triclinic ordered Zn0.5Cd0.5N6 [P1]
functional: LAK
remark: doubtful: it includes the strain energy of another functional's geometry
formation energy referenced to the C2 phases of ZnN6 and CdN6: 11.51 meV per atom